Simulation summary

Crystal  Space group  Case  measured  Functional  Result
Ba2LuBiO6  Fm-3m, #225  -  -  r2SCAN+rVV10  density 8.16 g/cm^3; cohesive energy 5.62 eV atom⁻¹
La2Rh2Te  P63/mmc  -  -  DFT-r2SCAN  density 7.46 g/cm^3; E_hull (compound itself excluded from the hull) 1 meV per atom; cohesive energy 5.37 eV atom⁻¹; N(EF) 0.17 per eV per atom
BaUAu4Si4  P4/mmm  -  -  DFT-PBE  density 10.55 g/cm^3; E_hull (compound itself excluded from the hull) 83 meV per atom; cohesive energy 4.20 eV atom⁻¹; N(EF) 0.77 per eV per atom
RbLaTiO4  P4/nmm, #129  -  -  r2SCAN+rVV10  density 5.45 g/cm^3; E_hull (compound itself excluded from the hull) -13 meV per atom; cohesive energy 6.35 eV atom⁻¹
Nb2Ni9Zn  P-3m1, #164  -  -  DFT-PBEsol  density 9.32 g/cm^3; N(EF) 0.19 per eV per atom
MgRh2In  Fm-3m, #225  -  -  DFT-r2SCAN  density 9.20 g/cm^3; cohesive energy 4.35 eV atom⁻¹; N(EF) 0.32 per eV per atom
Gd2In  P63/mmc, #194  -  -  DFT-r2SCAN  density 8.23 g/cm^3; E_hull (compound itself excluded from the hull) -22 meV per atom; cohesive energy 3.96 eV atom⁻¹; N(EF) 0.85 per eV per atom
Ta2O3  R-3  no spin  -  DFT-PBE  density 9.79 g/cm^3; cohesive energy 7.50 eV atom⁻¹
K2MoCl6  I4/m  -  -  r2SCAN+U+rVV10  density 2.75 g/cm^3; E_hull (compound itself excluded from the hull) -47 meV per atom
YPt2Al  R-3m, #166  -  -  DFT-PBE  density 11.57 g/cm^3; E_hull (compound itself excluded from the hull) -5 meV per atom; cohesive energy 5.85 eV atom⁻¹; N(EF) 0.33 per eV per atom
bismuth oxysulfide (Bi2O2S)  I4/mmm, #139  -  -  vdW-DF-cx  density 9.15 g/cm^3; E_hull (compound itself excluded from the hull) -48 meV per atom
Hf3Ni2Ir3B2  Pbam  -  -  DFT-r2SCAN  density 15.20 g/cm^3; E_hull (compound itself excluded from the hull) 147 meV per atom; cohesive energy 6.93 eV atom⁻¹; N(EF) 0.48 per eV per atom
Li3Fe5O8  C2/m, #12  -  -  r2SCAN+U  density 4.70 g/cm^3; E_hull (compound itself excluded from the hull) 29 meV per atom
divanadium phosphide (V2P)  Pmmn, #59  -  -  DFT-r2SCAN  density 5.79 g/cm^3; E_hull (compound itself excluded from the hull) 17 meV per atom; cohesive energy 5.10 eV atom⁻¹; N(EF) 0.49 per eV per atom
CoIn2  Fddd  -  density 8.68 g/cm³ (CuMg2 type)  DFT-PBE  density 8.55 g/cm^3; E_hull (compound itself excluded from the hull) 51 meV per atom; cohesive energy 3.18 eV atom⁻¹; N(EF) 0.88 per eV per atom
Ra3Ba5Pb4  P-3m1, #164  -  -  r2SCAN+rVV10  density 7.02 g/cm^3; E_hull (compound itself excluded from the hull) 45 meV per atom; cohesive energy 3.04 eV atom⁻¹; N(EF) 0.09 per eV per atom